Simulation summary

We ran PBEsol on L12 FeNi$_{3}$ [Pm$\bar{3}$m, #221] (remark: without LO-TO splitting) and found that its highest Γ-point phonon frequency is 286 cm⁻¹.

We ran SevenNet-l3i5 (machine-learned potential) on ordered CoPdGe$_{0.5}$Si$_{1.5}$ [Pm, #6] (remark: without LO-TO splitting) and found that its highest Γ-point phonon frequency is 373 cm⁻¹.

When ordered Sc$_{0.5}$In$_{0.5}$N [P4/mmm, #123] (+1% uniaxial strain along [001]) is calculated with PBE (remark: without LO-TO splitting), the highest Γ-point phonon frequency is 483 cm⁻¹.

We ran PBEsol on TiGe [F-43m] (remark: without LO-TO splitting) and found that its highest Γ-point phonon frequency is 253 cm⁻¹.